a-SiO₂ (4.1 OH/nm²), reaction O-H* + HfCl4 → O-HfCl3* + HCl at a full inhibitor layer of 1,3-dimethylimidazol-2-ylidene (bound by IMe + H* → C5H9N2*; 0.7 per nm²), surface cell area 1.45 nm² / HSE06-D3(BJ)//r²SCAN+rVV10 (remark: not checked against measurements; one patch of a glass that a learned potential made; the slab has a lower form) / transition-state energy (relative to the separated reactants) -1.54 eV / activation barrier (from the adsorbed state) 0.87 eV / shift of the transition-state energy by the inhibitor (inhibited less uninhibited surface, each at its best site) -0.81 eV / reaction energy (from the separated reactants to the adsorbed products) -1.98 eV / reaction energy (from the separated reactants to the separated products) -1.56 eV